Calculated properties

(101) surface of α-cristobalite SiO2 with 4.9 Q³ silanols/nm², band of the Si-O stretch of OH bonded to Si (mixed with the bend of OH bonded to Si; motion of the slab's own bonds; 7 modes per cell) at the reacting site before the step O-SiMe3* + WF6 → O-WF5* + SiMe3F (earlier: SiMe3(NMe2) binds at O-H and loses NMe2 as HNMe2), cell area 1.6 nm²; rev-vdW-DF2; mean bond distance of the stretching bonds 1.645 angstrom
(0001) surface of β-Si3N4 bearing 6.0 NH2 and 6.0 NH per square nanometer, band of the antisymmetric N-H stretch of weakly hydrogen-bonded NH2 bonded to Hf and Si (one mode per cell) at the reacting site before the step N-Hf(NH2)(NMe2)2* + NH3 → N-Hf(NH2)2(NMe2)* + HNMe2 (earlier: Hf(NMe2)4 binds at N-H and loses NMe2 as HNMe2, then NH3 replaces the grafted group's NMe2 with NH2, releasing HNMe2), cell area 1.5 nm²; DFT (PBEsol); mean bond distance of the stretching bonds 1.026 angstrom